Simulation summary

* Ta5Al6 in Cmmm: r²SCAN DOS near EF (about ±0.4 eV) 0.476 states/eV per atom
* Fe1 Ga1 in Pm-3m: GGA-PBEsol DOS near EF (about ±0.4 eV) 1.105 states/eV per atom, electron spin polarization in an energy window around EF -60.75 %, maximum atom-resolved spin moment 0.731 μ_B
* Ag2 Ni1 Pd9 in P4/mmm, (001)-plane biaxial strain: -3%: PBEsol+SOC DOS near EF (about ±0.4 eV) 1.254 states/eV per atom, maximum on-site orbital magnetic moment (absolute value) 0.082 μ_B
* Hf4 Nb1 Se6 Ta1 Te6 in P1: rVV10 DOS near EF (about ±0.4 eV) 0.445 states/eV per atom
* S1 Se1 V1 in Pm, nonmagnetic calculation: vdW-DF-C09 DOS near EF (about ±0.4 eV) 0.698 states/eV per atom
* Al1 C2 V1 W2 in P6_3/mmc: TASK DOS near EF (about ±0.4 eV) 0.608 states/eV per atom
* Au3 Ni5 Sn4 Zr4 in P-43m: r²SCAN (remark: doubtful) DOS near EF (about ±0.4 eV) 0.354 states/eV per atom
* Sb3AsBi12 in R3m: rev-vdW-DF2 (remark: doubtful) DOS near EF (about ±0.4 eV) 0.231 states/eV per atom